Computed values

Task: estimate the RPA@r²SCAN result for orthorhombic WPdNi in Cmcm, No. 63.
Answer: heat of formation -0.02 eV atom⁻¹

Q: What does MACE-MPA-0 (machine-learned potential) give for tetragonal VSe4 in P4/mcc, No. 124?
A: The heat of formation is -0.38 eV atom⁻¹.

Task: estimate the DFT-LDA result for BaAu2Sn2 in P21/m.
Answer: heat of formation -0.64 eV atom⁻¹

Q: What does rev-vdW-DF2 give for rhombohedral InPbTe in R-3m, No. 166 (remark: doubtful: it includes the strain energy of another functional's geometry)?
A: The heat of formation is -0.02 eV atom⁻¹.

Task: estimate the DFT-LDA result for orthorhombic Ga3NP2 in C222, No. 21 (remark: doubtful: it includes the strain energy of another functional's geometry).
Answer: heat of formation -0.38 eV atom⁻¹

Task: estimate the SCAN+rVV10 result for ZnRh2NiC in P4/mmm.
Answer: heat of formation -0.10 eV atom⁻¹

Q: What does DFT-LDA give for trigonal KLiBe2As2 in P-3m1, No. 164 (remark: doubtful: it includes the strain energy of another functional's geometry)?
A: The heat of formation is -0.44 eV atom⁻¹.

Task: estimate the DFT-LDA result for La4Pt3O8 in I4/mmm (remark: doubtful: it includes the strain energy of another functional's geometry).
Answer: heat of formation -2.50 eV atom⁻¹